DFT (PBEsol) gives NiPt [#166] a volumetric mass density of 16.21 g cm⁻³, an average distance from each atom to its closest neighbor of 2.603 Å, a unit-cell parameter a of 2.677 Å, a length of lattice vector c of 12.56 Å and a ⟨d$_{NN}$⟩ (Pt site, 12-fold coordination) of 2.640 Å.
DFT (PBE) predicts that HgZnSe$_2$ [#160] has a volumetric mass density of 6.526 g cm⁻³, an average distance from each atom to its closest neighbor of 2.540 Å, a unit-cell parameter a of 4.228 Å, a length of lattice vector c of 20.90 Å and a ⟨d$_{NN}$⟩ (Se site, 4-fold coordination) of 2.601 Å.
DFT (PBEsol) gives β-quartz GeO$_2$ a volumetric mass density of 3.463 g cm⁻³, a unit-cell parameter a of 5.408 Å and a length of lattice vector c of 5.941 Å. Measurements on GeO2 (phase not stated) find a density of 4.228 g/cm³ (298 K).
DFT (PBEsol) predicts that rock-salt SrSe (+2.4% uniaxial strain parallel to [001]) has a volumetric mass density of 4.570 g cm⁻³, an average distance from each atom to its closest neighbor of 3.089 Å, a shortest Sr–neighbor distance in the first coordination shell of 3.089 Å, a largest Sr–ligand distance in the first coordination shell of 3.172 Å and a mean transverse strain ε$_{trans}$ of -0.285 %. In experiments on unstrained SrSe (rock-salt, Fm-3m), the density is 4.53 g/cm³ (calculated density).